When the reaction O-AlH2(NEtMe2)* + NH3 → O-AlH(NH2)(NEtMe2)* + H2 (co-reactant's ligand exchange; following O-H* + AlH3(NEtMe2) → O-AlH2(NEtMe2)* + H2; the grafted Al is bonded to one O of the surface) on (101) surface of α-cristobalite SiO2 with 4.9 Q³ silanols per nm² (cell area 1.63 nm²) is calculated with transition-state theory on r²SCAN+rVV10 (remark: this method missed its lab check on barriers; a lower path may exist), the log10(r/s⁻¹) per free site from the gas at 1 Torr and 100 °C is 3.7, the log10(r/s⁻¹) per free site from the gas at 1 Torr and 200 °C is 3.3, the log10(r/s⁻¹) per free site from the gas at 1 Torr and 300 °C is 3.0, the log10(r/s⁻¹) per free site from the gas at 1 Torr and 400 °C is 2.9, the base-10 logarithm of the forward reaction rate constant (s⁻¹) from the adsorbed complex at 100 °C is 4.6 and the base-10 logarithm of the forward reaction rate constant (s⁻¹) from the adsorbed complex at 200 °C is 6.1.
We ran transition-state theory on r²SCAN+rVV10 on the etch step Cl2(g) → Cl (held as an anion, near the surface but with no covalent bond to it) + Cl (on the site's own Si and its neighbour Ge), with the surface's Si-Ge parted (the first reaction of Cl2 near the Si-Ge back bond of (*Ge)2(*GeCl)SiCl; Ge in place of three of the site's Si neighbours) on Si(100)-(2×1), with one Cl on each dimer atom (1.18 nm² cell) (remark: this method missed its lab check on barriers; another bond may react more easily) and found that its log10(r/s⁻¹) for barrier crossing per vacant site from the gas at 1 Torr and 25 °C is -5.0, its log10(r/s⁻¹) for barrier crossing per vacant site from the gas at 1 Torr and 250 °C is -1.8, its log10(r/s⁻¹) for barrier crossing per vacant site from the gas at 1 Torr and 600 °C is 0.0, its log10 k (k in s⁻¹, reaction from the adsorbed state, 25 °C) is 1.6 and its log10 k (k in s⁻¹, reaction from the adsorbed state, 250 °C) is 6.0.